Simulation summary

Compound & Symmetry & Case & Method & Calculated energy gap [eV] \\
\hline
δ-LiV2O5 & Cmcm & - & DFT-r2SCAN & 0.00 \\
cubic Rb$_2$KInF$_6$ & - & +1.2% (001) biaxial strain & HSE06@PBE & 7.45 \\
La$_2$CdSi & Amm2, #38 & - & WC & 0.00 \\
ZrWAg2S4 & P3m1 & at 1.5 GPa & DFT (LDA) & 0.00 \\